Computed values

Formula  Symmetry  Case  Functional  Result
CdZn4Se4S  Imm2  -  HSE06, with r2SCAN's spin-orbit correction  theoretical energy gap of the cell's light-absorbing material 2.21 eV
orthorhombic Hf<sub>5</sub>Co  Cmcm, orthorhombic  -  DFT (r2SCAN)  ΔH<sub>f</sub> 0.0 eV per atom
trigonal PtThTe<sub>2</sub>  P3m1, trigonal  -  r2SCAN with spin-orbit coupling  valence-band-edge spin splitting calculated with r²SCAN 20 meV; linear-in-k spin-splitting parameter of the valence band edge from r²SCAN 0.15 eV Å; r2SCAN Rashba fraction of the VBM spin texture 0.00 %; spin splitting at the bottom of the conduction band with the r2SCAN meta-GGA 124 meV; ΔE<sub>valley</sub> (VBM, r2SCAN) 0.000 meV
tetragonal LaMnSi  P4/nmm, tetragonal  -  DFT (PBEsol)  theoretical density 6.23 g/cm³; energy above the convex hull of competing phases 45 meV per atom; density of states at the Fermi level 0.76 per eV per atom
hexagonal YNi₃ZnB  P6/mmm  (0001) surface, no spin  DFT (r2SCAN)  surface energy 1.7 J/m2
monoclinic Ca(SCN)<sub>2</sub>  C2/c, monoclinic  -  hybrid DFT (HSE06)  theoretical direct gap E<sub>g</sub>^dir 4.76 eV
triclinic (HI)(I<sub>2</sub>)  P-1, triclinic  (-1 1 1) facet  r2SCAN+rVV10  surface energy 0.2 J/m2
monoclinic Ba<sub>2</sub>Zn(PO<sub>4</sub>)<sub>2</sub>  C2/m, monoclinic  -  r2SCAN, harmonic  lowest zone-centre optical mode frequency calculated with r2SCAN (negative if imaginary) 64 cm⁻¹; r2SCAN wavenumber of the highest optical mode at Γ excluding the non-analytical term 1096 cm⁻¹; r2SCAN frequency of the softest cell-doubling mode (imaginary shown as negative) 38 cm⁻¹; r2SCAN most negative phonon frequency (0 if no imaginary modes) 0 cm⁻¹; ω<sub>max</sub> (r2SCAN) 1147 cm⁻¹; mean vibrational frequency from the r²SCAN functional 424 cm⁻¹